According to rev-vdW-DF2, the reaction Si2Cl6* → SiCl2SiCl3* + Cl* on Si-terminated C54-TiSi2(111) precovered with 8.8 Cl per nm² (1.36 nm² cell) (remark: this method missed its lab check on clean surfaces' barriers; the layer has a lower arrangement that the search missed; the surface itself rearranges; counts from the reactant's rearranged layer; the search may have missed a lower arrangement of the layer; may include a further rebuilding of the surface) has an apparent activation barrier, referenced to the gas-phase reactant of 1.41 eV. At the DD-PBE0 on HSE06 geometries level, the Li(Ga)–Cl(O) pair in beta-Ga₂O₃ (C2/m, monoclinic) (charge 0, spin 1/2, on the Ga site with 4 O at a mean 1.84 Å and the O site with 3 Ga at a mean 1.91 Å, about C1 symmetry, nucleus: Ga with 6 O at 1.92 to 2.08 Å, 2.0 Å from the atom with the most spin) (remark: the isotropic part lacks core polarization) shows a ⁶⁹Ga isotropic hyperfine coupling of -55.7 MHz and a ⁶⁹Ga anisotropic hyperfine parameter b (A∥ = a + 2b) of -0.40 MHz. According to DFT-r2SCAN, an O atom (bonded to 2 In and 2 Zn; 3.54 Å from the defect) at interstitial H (charge -1; as a hydroxyl; nearest metals Zn at 2.3 Å, Zn at 2.5 Å, In at 2.6 Å, In at 2.6 Å and In at 2.8 Å) in indium zinc oxide (amorphous, 1 In per 2 Zn) (remark: not checked against measurements; a learned potential made the glass; it may ionize in a larger cell; metals trap two of the electrons, and in HSE06 such forms are almost never as stable as charge +1; includes a lasting rearrangement of the glass; without the cell's charged background, about 0.2 eV higher per unit of positive charge; with the core hole its sign may differ) has an initial-state contribution to the O 1s binding energy shift from the average over O atoms in the defect-free film of 0.48 eV and an initial-state ΔBE(O 1s) vs. the same atom without the defect of 0.21 eV. At the rev-vdW-DF2 level, subsurface N_i in ZrSi₂(021) (Si termination) (axes c < a < b, the most weakly bound atom of an adsorbed layer of 4.9 N atoms/nm² (3 per cell), with the others left on the surface, most stable site up to 2.58 Å deep) (remark: this method missed its lab check on pure metals) shows a ΔE relative to on-surface N of 0.13 eV. At the r²SCAN ΔSCF on r²SCAN+rVV10 geometries level, an N atom (bonded to 2 C and Si) of intact adsorbed SiH2(NEt2)2 on dehydrated a-SiO₂ surface carrying free OH groups (1.4 per nm²) alongside strained, exposed Si atoms (surface concentration Γ = 0.69 nm⁻²) (remark: its lab check passed, but had no case like this; one small patch, and a learned potential made the glass; the surface is metastable, as it has a lower form; at best metastable, as a reacted form is lower) shows an EB(N 1s) (adsorbate-free surface E_vac = 0, calibrated to one experimental line) of 404.65 eV. At the LDA on r²SCAN+rVV10 geometries level, (001)-oriented polar orthorhombic Hf₀.₅Zr₀.₅O₂ (space group Pca2_1) between short-circuited (110)-oriented molybdenum electrodes (8 cation monolayers of ordered alloy, misfit taken up by straining the bcc Mo, abrupt interfaces, no domain walls, 1/2 ML of H added at the top interface (ML = one per outermost cation), upward polarization referred to cubic fluorite) (remark: not checked against measurements) shows an E⊥ in the film (normal to the film plane, negative if opposing P) of 1.6 MV/cm. At the LC-ωPBE + transition-state theory with a kT/h prefactor level, an In dangling bond (backed by two As and two O) near the interface of Al2O3 on In-terminated InAs(001) (1.0 Å into the InAs from interface 1, the upper cation-terminated (001) face of InAs against Al2O3, total charge 0, reaction: In• + HF → In-F + H) (remark: one path at one site in one model; the released atom ends up bonded, not free; an end point may not be fully relaxed; may include a change elsewhere in the stack; a carrier stays in the bands, so the reacting atoms have another charge; not checked against measurements) shows a log10 k_−1 (k_−1 in s⁻¹, reverse step, ZPE-corrected) at 125 °C of 7.8 and a log10 k_−1 (k_−1 in s⁻¹, reverse step, ZPE-corrected) at 400 °C of 10.1. According to LAK on r²SCAN geometries, an O atom (bonded to 2 Ga and 1 Zn at 1.85 to 1.99 Å) in gallium zinc oxide (amorphous, 5 Ga per 1 Zn) (no defects, quench #3) (remark: such values missed their lab check; a learned potential made the glass) has a ¹⁷O QCC (C_Q) of 4.78 MHz. At the ωB97X-D3(BJ) level, the Ru(CH₂CHCH₂)₂···CH₃CH₂I precursor complex on the gas-phase oxidative-addition pathway to Ru(CH₂CHCH₂)₂(C₂H₅)I (S = 0) shows an interatomic distance R(C-I) for the bond cleaved during the reaction of 2.13 Å, a MBO(C–I) for the bond broken during the reaction of 1.00, a separation of the ruthenium and carbon atoms between which the reaction forms a bond of 3.83 Å, a Mayer bond order of the new Ru–C bond made by the reaction of 0.00, a separation of the ruthenium and iodine atoms between which the reaction forms a bond of 2.66 Å and a Mayer bond order of the new Ru–I bond made by the reaction of 0.51. According to rev-vdW-DF2, the reaction Hf(CpH)* → Hf* + CpH* on Hf/N-terminated HfN(100) (remark: this method puts whole depositions too far uphill) has a ΔE_rxn (species adsorbed separately) of 1.07 eV. At the ωB97M-V/SMD//B3LYP-D4 level, the first intermediate in the aqueous cleavage of the Si-O bond of Si(OSiH3)3-OSiH3 (a cluster model of SiO2) by HF with HCl (3 further explicit waters, etchant at 1 mol/L, its parts already together, associative path; at this point: adduct) shows a Wiberg bond order between the central Si and the leaving O of 0.51, an IAO partial charge of the central Si of 1.89 e, a leaving-oxygen IAO charge of -0.97 e and a Wiberg bond order (WBO) of the new silicon–fluorine bond of 0.46. According to harmonic transition-state theory on RPBE//rev-vdW-DF2, the elementary step CH₂CH(CH₂)O* + * → CH₂CH(CH)O* + H* on Rh(100) has a log₁₀ of the forward rate constant kf (s⁻¹) at 200 °C of 6.2, a log₁₀ of the forward rate constant kf (s⁻¹) at 300 °C of 7.4, a log₁₀ of the forward rate constant kf (s⁻¹) at 400 °C of 8.3 and a log10 of the reverse rate coefficient in s⁻¹ per surface site at 300 °C, for unit coverages of the reacting species of 8.0. According to DFT-HSE06, Ti on La's site in hexagonal La2O3 (P-3m1) (charge 0, spin 1/2, about Cs symmetry, nucleus: La with 7 O at 2.34 to 2.73 Å, 3.42 Å from the atom with the most spin, mean of 2 alike) (remark: hardly checked against measurements for such a metal; the isotropic part lacks core polarization) has an eigenvalue of the ¹³⁹La hyperfine interaction tensor with the smallest absolute value of 1.87 MHz, an intermediate-magnitude principal value of the HFC tensor A(¹³⁹La) of 2.15 MHz and a lanthanum-139 principal hyperfine constant Azz (largest in magnitude) of 2.36 MHz. According to DFT-PBEsol, the polar Pca2₁ phase of Hf₀.₇₅Zr₀.₂₅O₂ with 6.25 cat.% Al and compensating vacancies on 1.56% of O sites (unstressed, a single quasi-random Hf₂₃Zr₇Al₂O₆₃ supercell, uniform P reversal in which polar and spacer layers trade places) (remark: the same calculation in r2SCAN+rVV10 missed its lab check; real films switch at far lower fields) has an intrinsic coercive field for forward switching, from the steepest slope of the energy path of 9.8 MV/cm and a theoretical intrinsic coercivity from the steepest slope of the polarization-reversal path, backward of 7.6 MV/cm. According to r²SCAN molecular dynamics, one impact of a neutral 5 eV H atom on initially clean buckled-dimer Si(100)-p(2×2) with 13.5 F atoms added per nm² (normally incident, aim offset 0.1 Å from the highest Si atom, line passing F (0.8 Å above the top) at 1.30 Å and F (0.6 Å above the top) at 1.50 Å, slab 0 K, depth origin at the host's highest atom, increasing downward, negative above) (remark: one trajectory, not a mean) has a distance from the projectile to the nearest atom at 12.7 fs of 1.97 Å, a distance from the projectile to the nearest atom at 14.8 fs of 2.45 Å, a distance from the projectile to the nearest atom at 16.9 fs of 2.35 Å, a distance from the projectile to the nearest atom at 19.1 fs of 2.42 Å, a distance from the projectile to the nearest atom at 21.2 fs of 2.65 Å and a distance from the projectile to the nearest atom at 23.4 fs of 2.99 Å. According to r²SCAN ΔSCF, an In atom (neighbours O at 2.14, 2.14, 2.19, 2.20 and 2.39 Å; H at 1.78 Å; nearest metal In at 2.97 Å; 1.78 Å from the defect) at interstitial H (charge -1; as H on metal; nearest metals In at 1.8 Å, In at 1.9 Å, In at 2.9 Å, In at 3.0 Å and Ga at 3.7 Å) in indium gallium oxide (amorphous, 2 In per 1 Ga) (remark: not checked against measurements; a learned potential made the glass; usually not the lowest form at this charge; without the cell's charged background, about 0.2 eV higher per unit of positive charge) has a ΔBE(In 3d) relative to the In mean in the defect-free film of -0.34 eV.